Task: estimate the DFT-r2SCAN result for iridium-193 Mössbauer spectra of IrMgBa3O6 (space group R-3c).
Answer: quadrupole splitting (QS) at the Ir site -4.02 mm/s, EFG tensor eigenvalue Vzz for Ir -25.6 ×10²¹ V/m² and iridium electric field gradient (EFG) asymmetry parameter 0.33

Task: estimate the HSE06 + spin-orbit coupling result for HgTlAsS3 (space group Cmce).
Answer: intrinsic Seebeck coefficient at 900 K with DOS scattering -1048 μV/K

Task: estimate the vdW-DF3-opt2 result for body-centered cubic lithium.
Answer: vL 5.87 km/s, shear sound velocity 2.76 km/s and Debye characteristic temperature 298 K
Measurements on Li (Im-3m) find a longitudinal speed of sound of 6030 m/s (bcc, 293 K), a transverse speed of sound of 2820 m/s (at 12 MHz) and a Debye temperature of 335 K (calorimetric).

Q: What does GW (G0W0@r2SCAN) give for BiAgSeS (space group P63mc)?
A: The theoretical energy band gap is 1.47 eV.

Q: What does r2SCAN+rVV10 give for BeHgTe2 (space group Pmc21)?
A: The EFG tensor eigenvalue Vzz for Hg is -7.27 ×10²¹ V/m², the mercury electric field gradient (EFG) asymmetry parameter is 0.86, the Hg NQCC (absolute value) is 68.0 MHz and the highest Hg NQR frequency is 38.0 MHz.

Task: estimate the DFT-HSE06 result for a substitutional Ba impurity at the Hf site adjacent to a substitutional C impurity at the O site in baddeleyite-type hafnium oxide (remark: Ba_Hf–C_O(-1) is lower with its parts further apart).
Answer: (+1/-1) CTL above the VBM 3.40 eV and (+1/-1) CTL below the CBM 2.32 eV

Q: What does DFT-r2SCAN give for Al3PtZr3Si2 (space group P-62m)?
A: The EFG tensor eigenvalue Vzz for Pt is -3.47 ×10²¹ V/m² and the platinum electric field gradient (EFG) asymmetry parameter is 0.00.

Q: What does r2SCAN + spin-orbit coupling give for PdMnSr2O6 (space group R-3)?
A: The Mn orbital moment for magnetization along the c axis is -0.005 μB, the Pd orbital moment for magnetization along the c axis is 0.002 μB, the orbital moment of Mn for a-axis magnetisation is -0.003 μB and the orbital moment of Pd for a-axis magnetisation is 0.003 μB.

Q: What does DFT-r2SCAN give for La3Ca2N4 (space group C2/m)?
A: The La 5d orbital occupancy per atom is 1.5, the barycentre of the filled part of the La 5d band referenced to the valence band edge Ev is -2.06 eV, the La 4f orbital occupancy per atom is 0.2, the barycentre of the filled part of the La 4f band referenced to the valence band edge Ev is -1.61 eV, the N 2p orbital occupancy per atom is 4.2 and the barycentre of the filled part of the N 2p band referenced to the valence band edge Ev is -1.81 eV.

Task: estimate the r2SCAN+rVV10 result for TlV3O6(SeO3)2 (space group P63).
Answer: u_rms of Tl along c at 298 K 0.241 Å, rms displacement of Tl perpendicular to c at 298 K 0.181 Å, u_rms of V along c at 298 K 0.097 Å, rms displacement of V perpendicular to c at 298 K 0.077 Å, u_rms of Se along c at 298 K 0.080 Å and rms displacement of Se perpendicular to c at 298 K 0.095 Å

Q: What does r2SCAN + spin-orbit coupling give for Rh2Ni2Co3 (space group C2/m)?
A: The magnetic anisotropy constant K is 0.63 MJ/m³, the magnetic anisotropy energy (MAE) is 0.065 meV per magnetic atom, the anisotropy field is 1.2 T, the magnetic hardness parameter κ is 0.67 and the upper bound on (BH)_max is 349 kJ/m³.

Task: estimate the DFT-r2SCAN result for the 197Au Mössbauer spectrum of YScAu2 (space group P4/mmm).
Answer: quadrupole splitting (QS) at the Au site -0.84 mm/s, EFG tensor eigenvalue Vzz for Au -7.91 ×10²¹ V/m² and gold electric field gradient (EFG) asymmetry parameter 0.00